Computed values

When tetragonal CaCuF₄ in I4₁/a, #88 is calculated with r2SCAN, the formation energy is -2.98 eV/atom. We ran r2SCAN on LaRhSn3 in P2/m and found that its formation energy is -0.68 eV/atom. When monoclinic AgGeSeS₂ in C2/m, #12 is calculated with r2SCAN+rVV10, the formation energy is -0.20 eV/atom. We ran r2SCAN+rVV10 on tetragonal Tl₄PbTe₃ in I4/mcm, #140 and found that its formation energy is -0.39 eV/atom. We ran r2SCAN on hexagonal GdYAl₆ in P6̄m2, #187 and found that its formation energy is -0.46 eV/atom. We ran r2SCAN on orthorhombic DyFe₆Ge₆ in Cmcm, #63 and found that its formation energy is -0.22 eV/atom. When monoclinic OsSe₂Br₁₂ in C2/m, #12 is calculated with r2SCAN+rVV10, the formation energy is -0.18 eV/atom. When monoclinic KNaHgSe₂ in P2/c, #13 is calculated with r2SCAN+rVV10, the formation energy is -0.93 eV/atom.